HSE06 gives the (001) surface of Li9BiSb2 (space group Immm) (13.9 Å film) a VBM depth below vacuum of 3.98 eV. PBEsol+SOC predicts that Au3 Ni4 (space group I4/mmm, #139) has a magnetic moment of 0.28 Bohr magnetons per atom. r2SCAN predicts that BaSc2Ni9 (space group R-3m) (remark: doubtful) has a second-order elastic constant C44 of 51.85 GPa and a Poisson's ratio (Hill) of 0.331. PBEsol gives a (11-20) slab of Ag1 Pt1 Ru2 (space group R3m, #160) (slab thickness = 6.8 Å) a density of electronic states g(E) within roughly 0.2 eV on either side of the Fermi level of 1.183 states/eV per atom.